A C atom (in a molecule with no bond to the surface; bonded to 3 H and C) of intact adsorbed butanal on low-cristobalite SiO2 (101) facet terminated by single silanols at 4.9/nm² (coverage 0.61 per nm²) was studied in HSE06 ΔSCF on r²SCAN+rVV10 geometries (remark: not checked against measurements; at best metastable, as a reacted form is lower), where its core-level C 1s binding-energy shift (relative to C bonded to 3 H and C in gaseous butanal) equals -0.35 eV.